{"compound": "Ag12GaZn3", "space_group": "P4/mmm", "method": "AM05", "average DOS within approximately ±0.4 eV of the Fermi level [states/eV per atom]": 0.290}
{"compound": "Se3Te5Zn8", "space_group": "Cm", "method": "r²SCAN", "unit-cell parameter a [angstrom]": 28.54, "lattice constant b [angstrom]": 4.202, "c-axis length [angstrom]": 7.273, "cell angle beta (conventional cell) [deg]": 104.8}
{"compound": "CoPd2Ni5", "space_group": "Immm", "method": "PET-OMat-S (machine-learned potential)", "bulk modulus B_0 [GPa]": 184}
{"compound": "IrO5Y", "space_group": "C2/c", "system": "S at the O position (site 1 of 3), 1 in 20", "method": "r²SCAN", "average DOS within approximately ±0.4 eV of the Fermi level [states/eV per atom]": 0.562}